Calculated properties

Q: What does B3LYP-D4/C-PCM with no outer waters give for aqueous-phase [WO(C6H4O2)(OH)(H2O)2] (distorted octahedral, doublet, ligand bound by 2 phenolic O; ligand, in any protonation state: catecholate)?
A: The shortest bond length from W to the ligand's phenolic O is 1.978 Å, the longest bond length from W to the ligand's phenolic O is 2.028 Å, the W–O_oxo distance is 1.727 Å, the W–OH distance is 1.966 Å, the minimum W–O(H2O) bond distance is 2.177 Å and the longest W–water bond distance is 2.361 Å.